Relaxed structures from a DFT study of the reaction SbCl3(g) → SbCl2* + Cl* (dissociative adsorption; SbCl2 goes to the Si rest atom and Cl to the Si adatom) at an adatom and the nearest rest atom (bare Si and bare Si) on clean Si(111)-2×2 with adatoms

They can include metastable forms and reference structures, such as a clean host or a free molecule. Learned potentials proposed many of the starting structures, and made any amorphous part.

A slab (Cl3H12SbSi99), relaxed in r2SCAN+rVV10 with the first 36 atoms held:
115
Lattice="13.3149 0 0 6.6575 11.5311 0 0 0 30" pbc="T T F"
H 0 0 6
H 6.657 0 6
H 3.329 1.922 6
H 9.986 1.922 6
H 6.658 3.844 6
H 13.315 3.844 6
H 3.329 5.766 6
H 9.986 5.766 6
H 6.657 7.687 6
H 13.315 7.687 6
H 9.986 9.609 6
H 16.644 9.609 6
Si 0 0 7.49
Si 6.657 0 7.49
Si 3.329 1.922 7.49
Si 9.986 1.922 7.49
Si 6.658 3.844 7.49
Si 13.315 3.844 7.49
Si 3.329 5.766 7.49
Si 9.986 5.766 7.49
Si 6.657 7.687 7.49
Si 13.315 7.687 7.49
Si 9.986 9.609 7.49
Si 16.644 9.609 7.49
Si 2.219 0 8.275
Si 8.877 0 8.275
Si 5.548 1.922 8.275
Si 12.205 1.922 8.275
Si 2.219 3.844 8.275
Si 8.877 3.844 8.275
Si 5.548 5.766 8.275
Si 12.205 5.766 8.275
Si 8.877 7.687 8.275
Si 15.534 7.687 8.275
Si 5.548 9.609 8.275
Si 12.205 9.609 8.275
Si 2.214 0.006 10.636
Si 5.548 1.922 10.589
Si 12.209 1.922 10.636
Si 15.529 3.838 10.637
Si 8.874 3.851 10.637
Si 5.555 5.767 10.637
Si 12.205 5.766 10.59
Si 8.874 7.682 10.637
Si 15.531 7.693 10.636
Si 5.548 9.609 10.589
Si 12.213 9.608 10.637
Si 15.531 11.524 10.637
Si 4.45 0.02 11.392
Si 7.744 1.922 11.394
Si 4.45 3.824 11.392
Si 11.108 3.865 11.397
Si 14.401 5.766 11.397
Si 4.45 7.708 11.398
Si 11.108 7.666 11.397
Si 7.743 9.608 11.396
Si 17.765 11.509 11.396
Si 14.42 1.922 11.453
Si 7.768 5.767 11.457
Si 14.425 9.607 11.457
Si 4.474 0.06 13.744
Si 7.696 1.922 13.746
Si 4.476 3.781 13.744
Si 7.688 9.609 13.75
Si 17.791 11.463 13.749
Si 14.412 1.922 13.826
Si 11.132 3.91 13.75
Si 7.769 5.771 13.831
Si 14.347 5.766 13.751
Si 11.133 7.619 13.752
Si 17.79 7.754 13.753
Si 14.426 9.605 13.831
Si 9.99 1.92 14.181
Si 16.642 5.766 14.181
Si 9.983 9.606 14.179
Si 3.311 1.921 14.626
Si 6.665 3.853 14.642
Si 13.321 11.522 14.642
Si 0.003 0.005 14.659
Si 13.317 3.839 14.66
Si 9.978 5.764 14.662
Si 6.66 7.681 14.662
Si 13.318 7.695 14.661
Si 16.634 9.61 14.663
Si 9.989 1.928 16.452
Si 16.644 5.782 16.456
Si 9.99 9.61 16.453
Si 6.617 0.075 17.036
Si 3.415 1.925 17.017
Si 6.616 3.774 17.037
Si 13.235 3.972 17.063
Si 10.133 5.769 17.066
Si 13.24 7.558 17.066
Si 6.586 7.824 17.066
Si 16.79 9.615 17.067
Si 19.891 11.407 17.062
Si 8.945 0.103 17.595
Si 12.095 1.924 17.583
Si 8.945 3.75 17.593
Si 15.581 3.954 17.578
Si 5.437 5.782 17.59
Si 15.586 7.601 17.581
Si 8.932 7.784 17.58
Si 12.094 9.6 17.588
Si 8.923 11.428 17.579
Si 5.543 1.924 17.977
Si 12.204 5.765 18.185
Si 18.861 9.614 18.184
Si 9.988 1.927 18.868
Si 16.647 5.774 18.866
Si 9.99 9.603 18.862
Cl 6.809 0.006 20.694
Cl 6.924 3.705 20.728
Sb 5.372 1.901 20.958
Cl 5.749 1.863 23.359

A slab (Cl3H12SbSi99), relaxed in r2SCAN+rVV10 with the first 36 atoms held:
115
Lattice="13.3149 0 0 6.6575 11.5311 0 0 0 30" pbc="T T F"
H 0 0 6
H 6.657 0 6
H 3.329 1.922 6
H 9.986 1.922 6
H 6.658 3.844 6
H 13.315 3.844 6
H 3.329 5.766 6
H 9.986 5.766 6
H 6.657 7.687 6
H 13.315 7.687 6
H 9.986 9.609 6
H 16.644 9.609 6
Si 0 0 7.49
Si 6.657 0 7.49
Si 3.329 1.922 7.49
Si 9.986 1.922 7.49
Si 6.658 3.844 7.49
Si 13.315 3.844 7.49
Si 3.329 5.766 7.49
Si 9.986 5.766 7.49
Si 6.657 7.687 7.49
Si 13.315 7.687 7.49
Si 9.986 9.609 7.49
Si 16.644 9.609 7.49
Si 2.219 0 8.275
Si 8.877 0 8.275
Si 5.548 1.922 8.275
Si 12.205 1.922 8.275
Si 2.219 3.844 8.275
Si 8.877 3.844 8.275
Si 5.548 5.766 8.275
Si 12.205 5.766 8.275
Si 8.877 7.687 8.275
Si 15.534 7.687 8.275
Si 5.548 9.609 8.275
Si 12.205 9.609 8.275
Si 2.214 0.006 10.637
Si 5.548 1.922 10.589
Si 12.209 1.922 10.635
Si 15.529 3.838 10.636
Si 8.874 3.851 10.637
Si 5.556 5.767 10.637
Si 12.205 5.766 10.59
Si 8.874 7.683 10.636
Si 15.532 7.693 10.636
Si 5.548 9.609 10.59
Si 12.213 9.608 10.637
Si 15.531 11.524 10.637
Si 4.45 0.02 11.392
Si 7.744 1.922 11.394
Si 4.45 3.824 11.391
Si 11.108 3.866 11.397
Si 14.4 5.766 11.397
Si 4.45 7.708 11.398
Si 11.108 7.667 11.398
Si 7.743 9.609 11.397
Si 17.765 11.51 11.396
Si 14.42 1.922 11.453
Si 7.769 5.768 11.456
Si 14.426 9.607 11.457
Si 4.475 0.062 13.744
Si 7.696 1.923 13.746
Si 4.476 3.782 13.743
Si 17.791 11.464 13.75
Si 14.412 1.923 13.825
Si 11.133 3.911 13.751
Si 7.77 5.772 13.829
Si 14.347 5.767 13.751
Si 11.134 7.62 13.752
Si 17.791 7.755 13.753
Si 7.689 9.61 13.751
Si 14.427 9.605 13.83
Si 9.99 1.921 14.183
Si 16.643 5.766 14.18
Si 9.985 9.607 14.181
Si 3.31 1.922 14.626
Si 6.665 3.855 14.64
Si 13.322 11.522 14.642
Si 0.003 0.006 14.659
Si 13.317 3.839 14.66
Si 9.977 5.765 14.663
Si 6.661 7.681 14.662
Si 13.319 7.695 14.662
Si 16.635 9.611 14.662
Si 9.99 1.93 16.454
Si 16.641 5.783 16.454
Si 9.986 9.609 16.456
Si 6.617 0.075 17.035
Si 3.414 1.928 17.015
Si 6.614 3.776 17.032
Si 13.235 3.973 17.064
Si 10.133 5.769 17.067
Si 13.24 7.559 17.066
Si 6.585 7.822 17.067
Si 16.79 9.615 17.067
Si 19.891 11.408 17.063
Si 8.945 0.102 17.594
Si 12.094 1.925 17.584
Si 8.942 3.751 17.593
Si 15.581 3.956 17.581
Si 5.434 5.782 17.589
Si 15.586 7.602 17.58
Si 8.93 7.783 17.581
Si 12.092 9.6 17.591
Si 8.921 11.43 17.581
Si 5.543 1.927 17.969
Si 12.204 5.767 18.184
Si 18.861 9.614 18.184
Si 9.982 1.925 18.871
Si 16.648 5.776 18.864
Si 9.989 9.606 18.866
Cl 6.831 0.12 20.741
Cl 6.838 3.808 20.698
Sb 5.328 1.968 20.937
Cl 5.642 1.996 23.349

A slab (Cl3H12SbSi99), relaxed in r2SCAN+rVV10 with the first 36 atoms held:
115
Lattice="13.3149 0 0 6.6575 11.5311 0 0 0 30" pbc="T T F"
H 0 0 6
H 6.657 0 6
H 3.329 1.922 6
H 9.986 1.922 6
H 6.658 3.844 6
H 13.315 3.844 6
H 3.329 5.766 6
H 9.986 5.766 6
H 6.657 7.687 6
H 13.315 7.687 6
H 9.986 9.609 6
H 16.644 9.609 6
Si 0 0 7.49
Si 6.657 0 7.49
Si 3.329 1.922 7.49
Si 9.986 1.922 7.49
Si 6.658 3.844 7.49
Si 13.315 3.844 7.49
Si 3.329 5.766 7.49
Si 9.986 5.766 7.49
Si 6.657 7.687 7.49
Si 13.315 7.687 7.49
Si 9.986 9.609 7.49
Si 16.644 9.609 7.49
Si 2.219 0 8.275
Si 8.877 0 8.275
Si 5.548 1.922 8.275
Si 12.205 1.922 8.275
Si 2.219 3.844 8.275
Si 8.877 3.844 8.275
Si 5.548 5.766 8.275
Si 12.205 5.766 8.275
Si 8.877 7.687 8.275
Si 15.534 7.687 8.275
Si 5.548 9.609 8.275
Si 12.205 9.609 8.275
Si 2.212 0.006 10.639
Si 5.544 1.922 10.585
Si 12.209 1.923 10.637
Si 15.528 3.838 10.64
Si 8.877 3.851 10.636
Si 5.555 5.767 10.639
Si 12.207 5.769 10.585
Si 8.874 7.684 10.64
Si 15.533 7.689 10.638
Si 5.55 9.606 10.586
Si 12.212 9.607 10.639
Si 15.534 11.525 10.636
Si 4.448 0.02 11.392
Si 7.737 1.923 11.38
Si 4.449 3.824 11.395
Si 11.114 3.874 11.393
Si 14.398 5.765 11.403
Si 4.451 7.709 11.401
Si 11.107 7.666 11.401
Si 7.742 9.609 11.403
Si 17.772 11.502 11.391
Si 14.42 1.922 11.461
Si 7.769 5.766 11.458
Si 14.428 9.606 11.451
Si 4.474 0.057 13.746
Si 7.712 1.925 13.721
Si 11.132 3.906 13.737
Si 17.79 11.469 13.735
Si 14.405 1.922 13.839
Si 4.477 3.789 13.75
Si 7.777 5.777 13.835
Si 14.342 5.758 13.76
Si 11.13 7.614 13.758
Si 17.788 7.76 13.758
Si 7.685 9.617 13.761
Si 14.438 9.592 13.824
Si 9.995 1.922 14.175
Si 16.638 5.772 14.185
Si 9.983 9.603 14.184
Si 3.313 1.923 14.626
Si 6.673 3.852 14.629
Si 13.335 11.518 14.601
Si 13.307 0.009 14.68
Si 13.308 3.835 14.682
Si 9.982 5.756 14.675
Si 6.659 7.682 14.666
Si 13.316 7.692 14.664
Si 16.641 9.619 14.672
Si 9.988 1.932 16.409
Si 16.624 5.782 16.46
Si 9.964 9.607 16.462
Si 6.684 0.013 16.989
Si 3.327 1.927 17.027
Si 6.686 3.843 17.027
Si 13.203 3.947 17.092
Si 10.126 5.747 17.084
Si 13.239 7.553 17.072
Si 6.579 7.828 17.073
Si 16.78 9.634 17.079
Si 19.853 11.432 17.089
Si 9 0.166 17.638
Si 9.002 3.687 17.649
Si 15.552 3.977 17.609
Si 5.416 5.792 17.598
Si 15.585 7.613 17.585
Si 8.927 7.767 17.583
Si 12.078 9.593 17.588
Si 8.887 11.41 17.604
Si 5.557 1.921 17.716
Si 12.002 1.924 17.653
Si 12.199 5.767 18.193
Si 18.851 9.614 18.194
Si 16.636 5.783 18.879
Si 9.968 9.604 18.876
Si 9.973 1.925 19.05
Sb 5.767 1.677 20.331
Cl 6.424 3.918 20.74
Cl 3.444 1.954 20.757
Cl 9.891 1.9 21.124

A slab (Cl3H12SbSi99), relaxed in r2SCAN+rVV10 with the first 36 atoms held:
115
Lattice="13.3149 0 0 6.6575 11.5311 0 0 0 30" pbc="T T F"
H 0 0 6
H 6.657 0 6
H 3.329 1.922 6
H 9.986 1.922 6
H 6.658 3.844 6
H 13.315 3.844 6
H 3.329 5.766 6
H 9.986 5.766 6
H 6.657 7.687 6
H 13.315 7.687 6
H 9.986 9.609 6
H 16.644 9.609 6
Si 0 0 7.49
Si 6.657 0 7.49
Si 3.329 1.922 7.49
Si 9.986 1.922 7.49
Si 6.658 3.844 7.49
Si 13.315 3.844 7.49
Si 3.329 5.766 7.49
Si 9.986 5.766 7.49
Si 6.657 7.687 7.49
Si 13.315 7.687 7.49
Si 9.986 9.609 7.49
Si 16.644 9.609 7.49
Si 2.219 0 8.275
Si 8.877 0 8.275
Si 5.548 1.922 8.275
Si 12.205 1.922 8.275
Si 2.219 3.844 8.275
Si 8.877 3.844 8.275
Si 5.548 5.766 8.275
Si 12.205 5.766 8.275
Si 8.877 7.687 8.275
Si 15.534 7.687 8.275
Si 5.548 9.609 8.275
Si 12.205 9.609 8.275
Si 2.212 0.006 10.639
Si 5.544 1.922 10.584
Si 12.208 1.922 10.637
Si 15.527 3.838 10.639
Si 8.878 3.85 10.636
Si 5.555 5.768 10.639
Si 12.207 5.769 10.586
Si 8.874 7.684 10.64
Si 15.531 7.691 10.64
Si 5.55 9.606 10.586
Si 12.213 9.607 10.638
Si 15.535 11.525 10.636
Si 4.449 0.019 11.391
Si 7.736 1.922 11.38
Si 4.449 3.825 11.39
Si 11.115 3.874 11.393
Si 14.399 5.765 11.403
Si 4.45 7.709 11.402
Si 11.108 7.666 11.401
Si 7.741 9.61 11.403
Si 17.772 11.501 11.394
Si 14.42 1.922 11.46
Si 7.77 5.765 11.455
Si 14.427 9.61 11.455
Si 4.477 0.055 13.746
Si 7.712 1.922 13.719
Si 4.477 3.789 13.745
Si 11.132 3.906 13.737
Si 17.79 11.469 13.737
Si 14.402 1.923 13.837
Si 7.779 5.776 13.829
Si 14.341 5.758 13.761
Si 11.131 7.614 13.758
Si 17.788 7.762 13.76
Si 7.684 9.618 13.762
Si 14.436 9.599 13.829
Si 9.994 1.922 14.167
Si 16.639 5.772 14.183
Si 9.982 9.603 14.183
Si 3.313 1.922 14.613
Si 6.674 3.85 14.619
Si 13.331 11.525 14.619
Si 13.308 0.009 14.684
Si 13.308 3.836 14.683
Si 9.982 5.755 14.674
Si 6.66 7.68 14.66
Si 13.318 7.696 14.66
Si 16.639 9.62 14.676
Si 9.992 1.925 16.406
Si 16.625 5.78 16.461
Si 9.968 9.603 16.461
Si 6.687 0.008 17.016
Si 3.33 1.924 17.01
Si 6.686 3.838 17.016
Si 13.202 3.945 17.093
Si 10.127 5.745 17.081
Si 13.239 7.553 17.064
Si 6.584 7.824 17.065
Si 16.784 9.634 17.083
Si 19.858 11.432 17.093
Si 9.006 0.164 17.641
Si 12.008 1.923 17.648
Si 9.006 3.685 17.64
Si 15.55 3.972 17.602
Si 5.42 5.79 17.591
Si 15.585 7.613 17.58
Si 8.929 7.765 17.58
Si 12.077 9.587 17.591
Si 8.891 11.407 17.603
Si 5.554 1.923 17.727
Si 12.202 5.771 18.186
Si 5.545 9.605 18.186
Si 16.634 5.78 18.875
Si 9.977 9.597 18.875
Si 9.985 1.925 19.05
Cl 5.562 1.923 19.82
Cl 11.808 3.663 21.532
Cl 11.685 0.09 21.553
Sb 10.205 1.93 21.678

A slab (Cl3H12SbSi99), relaxed in r2SCAN+rVV10 with the first 36 atoms held:
115
Lattice="13.3149 0 0 6.6575 11.5311 0 0 0 30" pbc="T T F"
H 0 0 6
H 6.657 0 6
H 3.329 1.922 6
H 9.986 1.922 6
H 6.658 3.844 6
H 13.315 3.844 6
H 3.329 5.766 6
H 9.986 5.766 6
H 6.657 7.687 6
H 13.315 7.687 6
H 9.986 9.609 6
H 16.644 9.609 6
Si 0 0 7.49
Si 6.657 0 7.49
Si 3.329 1.922 7.49
Si 9.986 1.922 7.49
Si 6.658 3.844 7.49
Si 13.315 3.844 7.49
Si 3.329 5.766 7.49
Si 9.986 5.766 7.49
Si 6.657 7.687 7.49
Si 13.315 7.687 7.49
Si 9.986 9.609 7.49
Si 16.644 9.609 7.49
Si 2.219 0 8.275
Si 8.877 0 8.275
Si 5.548 1.922 8.275
Si 12.205 1.922 8.275
Si 2.219 3.844 8.275
Si 8.877 3.844 8.275
Si 5.548 5.766 8.275
Si 12.205 5.766 8.275
Si 8.877 7.687 8.275
Si 15.534 7.687 8.275
Si 5.548 9.609 8.275
Si 12.205 9.609 8.275
Si 2.213 0.005 10.639
Si 5.545 1.922 10.585
Si 12.204 1.922 10.634
Si 8.876 3.85 10.637
Si 15.528 3.839 10.639
Si 5.556 5.769 10.639
Si 12.207 5.769 10.586
Si 8.875 7.683 10.64
Si 15.532 7.692 10.64
Si 5.55 9.606 10.586
Si 12.214 9.606 10.639
Si 15.533 11.525 10.637
Si 4.451 0.018 11.391
Si 7.736 1.922 11.386
Si 14.416 1.922 11.449
Si 4.451 3.826 11.39
Si 11.113 3.874 11.393
Si 14.4 5.767 11.402
Si 4.45 7.709 11.403
Si 11.108 7.665 11.403
Si 7.742 9.608 11.401
Si 17.771 11.501 11.393
Si 7.77 5.766 11.459
Si 14.427 9.609 11.459
Si 4.482 0.053 13.745
Si 7.711 1.922 13.728
Si 4.482 3.79 13.745
Si 11.13 3.906 13.737
Si 17.788 11.469 13.737
Si 14.394 1.922 13.821
Si 7.777 5.775 13.836
Si 14.343 5.76 13.759
Si 11.131 7.613 13.76
Si 17.788 7.761 13.761
Si 7.686 9.616 13.758
Si 14.434 9.6 13.836
Si 9.995 1.922 14.179
Si 16.64 5.77 14.183
Si 9.982 9.603 14.183
Si 3.302 1.922 14.584
Si 6.676 3.85 14.635
Si 13.334 11.525 14.636
Si 13.308 0.008 14.675
Si 13.308 3.837 14.674
Si 9.982 5.755 14.678
Si 6.66 7.682 14.666
Si 13.318 7.694 14.666
Si 16.639 9.62 14.678
Si 9.993 1.925 16.413
Si 16.638 5.786 16.461
Si 9.982 9.598 16.462
Si 6.696 0.007 17.038
Si 3.333 1.924 16.968
Si 6.695 3.839 17.037
Si 13.206 3.943 17.083
Si 10.126 5.739 17.087
Si 13.243 7.547 17.074
Si 6.587 7.831 17.073
Si 16.783 9.641 17.087
Si 19.862 11.434 17.083
Si 12.013 1.923 17.647
Si 15.558 3.969 17.587
Si 5.43 5.792 17.597
Si 15.591 7.613 17.584
Si 8.934 7.766 17.584
Si 12.087 9.585 17.598
Si 8.899 11.41 17.589
Si 9.015 0.173 17.664
Si 5.543 1.923 17.707
Si 9.014 3.675 17.664
Si 12.204 5.759 18.19
Si 18.861 9.617 18.19
Si 16.646 5.78 18.876
Si 9.987 9.596 18.876
Si 10.011 1.924 19.069
Sb 5.182 1.927 20.309
Cl 6.661 0.129 20.764
Cl 6.668 3.72 20.761
Cl 10.059 1.924 21.133
